crystal, space group, case, functional, remark, result
tetragonal tantalum phosphide, "I4_1md, No. 109", "freestanding (100) thin film (t = 1.16 nm), 7 atomic layers, 300 K, current along [010], by projection on atomic spheres", DFT-r2SCAN, "magnetic here, unlike the bulk, perhaps spuriously", "share of the ballistic conductance (layer 1 from the top, Ta/P) 20.9 %; share of the ballistic conductance (layer 2 from the top, Ta/P) 12.1 %; share of the ballistic conductance (layer 3 from the top, Ta/P) 13.2 %; share of the ballistic conductance (layer 4 from the top, Ta/P) 7.7 %; share of the ballistic conductance (layer 5 from the top, Ta/P) 13.2 %; share of the ballistic conductance (layer 6 from the top, Ta/P) 12.1 %"
BPSG with an atomic ratio B:P:Si = 3:2:14 (modeled as Si28B6P4O75), -, "reaction B-O + NH3 → B-NH2 + H-O of one molecule with one B-O bond, at one 1.36 Å bond picked for a low product, with the attacked B bonded to 3 O, and the leaving O to 1 B and 1 Si at an angle of 149° to the bond, with the molecule beside it, before it reacts", r2SCAN+rVV10, the glass is a bond-switching model, distance from the attacked B to the leaving O 1.43 Å; distance from the attacked B to the molecule's N 1.66 Å; distance from the molecule's N to the transferred H 1.02 Å; distance from the leaving O to the transferred H 2.80 Å
H interstitial in amorphous In-Ga-O (In:Ga = 3:1), -, "charge -1, with H bonded to Ga at 1.55 Å, In at 2.28 Å, and 2.30 Å from the nearest O", DFT-r2SCAN, a learned potential made the glass; this method's wavenumbers just missed their lab check, highest harmonic wavenumber of H 1913 cm-1; Bader charge of H -0.36 e
gas-phase dissociative ionization e⁻ + SnH(NMe2) → SnH + NMe2⁺ + 2 e⁻, -, -, r2SCAN-D4//ωB97X-D3(BJ), "not checked against measurements; a ground state's spin is unsure; the ion is taken intact, though it has a lower isomer", thermochemical threshold energy at 0 K 11.16 eV